Computed values

r2SCAN+D3(BJ) gives a neutral Pt-on-Te antisite (site 1 of 2) in HfPt3Se6Te2 (space group P3m1) (36-atom cell) a density of electronic states g(E) within roughly 0.4 eV on either side of the Fermi level of 0.185 states/eV per atom.

rSCAN gives Ga4PBi3 (space group P-43m) a density of electronic states g(E) within roughly 0.4 eV on either side of the Fermi level of 0.087 states/eV per atom.

hybrid DFT (HSE06) gives a Ru-on-vanadium substitution (Ru$_{\mathrm{V}}$) in C15 TaV$_2$ (1 in 16) a density of electronic states g(E) within roughly 0.4 eV on either side of the Fermi level of 0.829 states/eV per atom.

optB88-vdW predicts that a neutral In-on-Zn antisite defect (In$_{\mathrm{Zn}}$) (site 2 of 2) in In1 Mg1 Rh4 Zn2 (space group P4/mmm) (32-atom cell) has a density of electronic states g(E) within roughly 0.4 eV on either side of the Fermi level of 0.492 states/eV per atom.

rSCAN gives a neutral Pd vacancy defect (Vac$_{\mathrm{Pd}}$) in In2 Pd1 (space group I4/mcm) (24-atom cell) a density of electronic states g(E) within roughly 0.4 eV on either side of the Fermi level of 0.416 states/eV per atom.

HSEsol predicts that a neutral Al-on-vanadium antisite defect (Al$_{\mathrm{V}}$) in Al1 Cu1 V2 (space group P4/mmm) (32-atom cell) has a density of electronic states g(E) within roughly 0.4 eV on either side of the Fermi level of 0.534 states/eV per atom.

DFT (r2SCAN) predicts that the neutral C interstitial (C$_{\mathrm{i}}$) in In1 Te8 Zr4 (space group R$\bar{3}$m) (26-atom cell) has a density of electronic states g(E) within roughly 0.4 eV on either side of the Fermi level of 0.262 states/eV per atom.

DFT (PBEsol) predicts that Ca3 Ga4 Mg2 (space group C2/m) has a density of electronic states g(E) within roughly 0.4 eV on either side of the Fermi level of 0.487 states/eV per atom.